Simulation summary

DFT-r2SCAN gives an O atom (bonded to 3 Ga; 2.79 Å from the defect) at an O vacancy holding one H (charge +1; as H on metal; the missing O was bonded to 3 Ga; nearest metals Ga at 1.9 Å, Ga at 2.0 Å, Ga at 2.1 Å, Ga at 3.0 Å and Ga at 3.5 Å) in amorphous GaZnO_x (Ga/Zn = 5/1) (remark: not checked against measurements; a learned potential made the glass; without the cell's charged background, about 0.2 eV higher per unit of positive charge; with the core hole its sign may differ) an initial-state O 1s core-level shift (CLS) from the mean O binding energy in the defect-free film of 0.53 eV and an O 1s binding energy shift in the initial-state approximation, relative to the same atom without the defect of 0.31 eV. DFT-r2SCAN predicts that germanium replacing aluminum next to zirconium replacing aluminum (Ge_Al–Zr_Al) in wurtzite aluminium nitride (most stable geometry for each charge state) (remark: not checked against measurements) has a transition level ε(-/0) measured from the VBM of 3.87 eV, a pressure coefficient of ε(0/-1) − EV of 7 meV/GPa and a d[EC − ε(0/-1)]/dP of 36 meV/GPa. HSE06 on r2SCAN geometries predicts that an O atom (bonded to 1 In and 2 Zn at 1.91 to 2.12 Å) in amorphous indium gallium zinc oxide with an atomic ratio of In:Ga:Zn = 5:1:6 (defect-free quenched configuration #6) (remark: such values missed their lab check; a learned potential made the glass) has a C_Q(¹⁷O) of 3.72 MHz. r2SCAN+rVV10 predicts that wurtzite-type AlN with strontium substituted on 25% and germanium on 25% of the cation sites (fully relaxed, single Al24Sr12Ge12N48 SQS) has an average Z*_Born(N) for directions perpendicular to c of -2.68 e and a mean c-axis Born effective charge of N of -2.74 e. DFT-r2SCAN gives an O atom (bonded to 3 Ga at 1.87 to 1.93 Å) (the 3rd highest in coupling of 3 such) in amorphous Ga2O3 (defect-free quenched configuration #8) (remark: such values missed their lab check; a learned potential made the glass) a C_Q(¹⁷O) of 2.39 MHz and an electric field gradient asymmetry parameter of 0.63. DFT-r2SCAN gives oxygen vacancy near the a-SiO2/a-InGaZnO4 interface (z = 0.7 Å into amorphous InGaZnO4, with z = 0 at interface 2) (remark: one site in one model; one charge is only metastable; the glass itself may hold the carrier; includes a wider rearrangement of the stack; an unsure charge correction; a lower structure may be missing; the same calculation in HSE06 missed its lab check) a defect level (+2/0) above EV of a-InGaZnO4 of 2.39 eV. DD-r2SCAN gives silicon replacing gallium next to tellurium replacing phosphorus (Si_Ga–Te_P) in zinc-blende gallium monophosphide in F-43m, #216 (most stable geometry for each charge state) (remark: the pair may not be bound; not checked against measurements) a lowest principal value of the elastic dipole tensor for q = +2, EF = E_VBM (positive = expansive) of 8.0 eV, a middle of the three eigenvalues of the elastic dipole P, charge state q = +2, Fermi level pinned at the VBM, P > 0 for expansion of 8.0 eV and a P1 in the +2 charge state for EF = Ev (elastic dipole principal values ordered P1 ≥ P2 ≥ P3, positive for dilatation of the crystal) of 9.2 eV. rev-vdW-DF2 gives the band of the Mo-O stretch of O bonded to Al and Mo (one mode per cell) at the reacting site before the step O-MoCl4* + H2O → O-MoCl3(OH)* + HCl (earlier: MoCl5 binds at O-H and loses Cl as HCl) on hydroxyl-terminated α-Al2O3(0001) (15.3 μ-OH/nm²) (cell area 1.4 nm²) (remark: such values missed their lab check in r2SCAN+rVV10) a vibrational frequency in the harmonic approximation of 898 1/cm.